Crystal; Symmetry; System; Theory; Remark; Result
Pt3SSe5; P31m, trigonal; +1.5% uniaxial strain along [11-20]; r2SCAN+D3(BJ); -; "energy relative to the unstrained cell 1.943 meV/atom; uniaxial stress, positive in tension 2.029 GPa"
Zr5Se4; I4/m, tetragonal; +2% uniaxial strain along [110], other dimensions held; PET-MAD-S 1.6 (machine-learned potential); -; "energy relative to the unstrained cell 3.609 meV/atom; uniaxial stress, positive in tension 2.530 GPa"
Ti8SnGeN4O2; Imm2, orthorhombic; -3.6% biaxial strain in the (001) plane, other dimensions held; r2SCAN meta-GGA; doubtful; energy relative to the unstrained cell 49.57 meV/atom
oP10-FeB4; -; +1% uniaxial strain along [010]; MACE-MPA-0 (machine-learned potential); -; "energy relative to the unstrained cell 1.333 meV/atom; uniaxial stress, positive in tension 6.020 GPa"
Al4SiC4; P6_3mc, hexagonal; -2% biaxial strain in the (0001) plane; PET-OMAD-S+D3(BJ) (machine-learned potential); -; "energy relative to the unstrained cell 13.54 meV/atom; mean in-plane stress, positive in tension -10.38 GPa"
NiIr5; Cmmm, orthorhombic; +2% biaxial strain in the (001) plane, other dimensions held; PET-OMAD-S (machine-learned potential); -; "energy relative to the unstrained cell 26.03 meV/atom; mean in-plane stress, positive in tension 14.63 GPa"
L12 CrPd3; -; +1.6% biaxial strain in the (001) plane, other dimensions held; HSE06 hybrid DFT; doubtful; "energy relative to the unstrained cell 8.913 meV/atom; mean in-plane stress, positive in tension 4.357 GPa"
CuAu-ordered InGaP2; -; +2.4% biaxial strain in the (001) plane, other dimensions held; CHGNet 0.3.0 (machine-learned potential); -; "energy relative to the unstrained cell 10.28 meV/atom; mean in-plane stress, positive in tension 2.582 GPa"
Ta3W2Mo3; Immm; +1.6% uniaxial strain along [010]; MACE-MPA-0 (machine-learned potential); -; "energy relative to the unstrained cell 3.451 meV/atom; uniaxial stress, positive in tension 4.164 GPa"
FeSeO; P2_1/c, monoclinic; +2.4% biaxial strain in the (100) plane; r2SCAN meta-GGA; -; "energy relative to the unstrained cell 14.90 meV/atom; mean in-plane stress, positive in tension 7.973 GPa"
FeCo7; Fm-3m, cubic; +2% biaxial strain in the (001) plane; DFT (PBEsol); -; "energy relative to the unstrained cell 6.577 meV/atom; mean in-plane stress, positive in tension 4.751 GPa"
Ir2NiCuAl2; P4mm, tetragonal; -3.6% uniaxial strain along [110], other dimensions held; r2SCAN meta-GGA; doubtful; energy relative to the unstrained cell 22.34 meV/atom
Pt7Ni; Fm-3m; -3% uniaxial strain along [111]; HSEsol; doubtful: the cells may be in different spin or electronic states, so their differences needn't come from the stated change; "energy relative to the unstrained cell -54.04 meV/atom; uniaxial stress, positive in tension -10.24 GPa"
Sc6TeSe; Amm2, orthorhombic; +2% biaxial strain in the (001) plane; DFT (PBEsol); -; "energy relative to the unstrained cell 8.268 meV/atom; mean in-plane stress, positive in tension 2.865 GPa"
CaNi3Si2; P6/mmm, hexagonal; -1% biaxial strain in the (10-10) plane; PET-OMat-S (machine-learned potential); -; "energy relative to the unstrained cell 2.281 meV/atom; mean in-plane stress, positive in tension -2.628 GPa"
V5MnFe4; P4/mmm; +1.5% biaxial strain in the (001) plane; CHGNet 0.3.0 (machine-learned potential); -; "energy relative to the unstrained cell 2.755 meV/atom; mean in-plane stress, positive in tension 2.305 GPa"